crystal; space group; system; theory; remark; result
α-Al2O3; -; Ca on the Al site neighboring F on the O site, global-minimum configuration found for each charge state; r²SCAN; not checked against measurements; "(1+/0) CTL above the VBM 0.09 eV; pressure coefficient of the (+1/0) transition level relative to the valence band maximum -4 meV/GPa; pressure coefficient of E_C − ε(+1/0) 53 meV/GPa"
wurtzite GaN; P63mc; Mn on the Ga site neighboring interstitial H, M_tot = 3 μ_B at q = +2, M_tot = 4 μ_B at q = +1; HISS; "the pair isn't bound at some charges; this method missed its lab check"; "(2+/1+) CTL above the VBM 0.24 eV; (2+/1+) CTL below the CBM 3.82 eV"
beta-Si3N4; P63/m; vacancy of Si next to interstitial H, net spin 0 μB at charge +1 and 1 μB at charge 0, in a metastable form at charge 0; r²SCAN; "the same atoms are lower as another defect; the spin is unsure; this method missed its lab check"; "(1+/0) CTL above the VBM 0.99 eV; (1+/0) CTL below the CBM 4.00 eV"
Zn4SeS3; P-43m; C on Zn's site, an ordered alloy; G0W0@r²SCAN + r²SCAN relaxation energies; "a charge may not be stable; the host's gap may be too narrow; not converged with the cell's size; not checked against measurements"; "(1+/0) CTL above the VBM 1.60 eV; (0/1−) CTL above the VBM 1.88 eV"
4H-SiC; -; O on the C site neighboring a C monovacancy, at the h site of C and the k site of C, spin moment 1 μB in charge state +1 and 0 μB in charge state 0; DD-r²SCAN; -; "(1+/0) CTL above the VBM 1.85 eV; (1+/0) CTL below the CBM 1.65 eV"
ordered Hf0.5Zr0.5O2; Pc; Al on the Zr site, M_tot = 1 μ_B at q = 0, M_tot = 0 μ_B at q = -1; r²SCAN; "the same atoms are lower as another defect; this method missed its lab check"; "(0/1−) CTL above the VBM 0.36 eV; (0/1−) CTL below the CBM 4.11 eV"